| Compound | Symmetry | System | Method | r2SCAN rms vibrational amplitude of P per Cartesian direction at 298 K [angstrom] |
|---|---|---|---|---|
| Mo24Si7P | Im-3 | element: P | r2SCAN, harmonic | 0.07 |